DFT results

Q: What does r²SCAN give for Ni<sub>2</sub>Zn<sub>3</sub>Si in Fd-3m?
A: The theoretical bandgap energy is 0.00 eV.

Task: estimate the r²SCAN result for HfTi2C3 in Immm.
Answer: net magnetization 0.00 μB per atom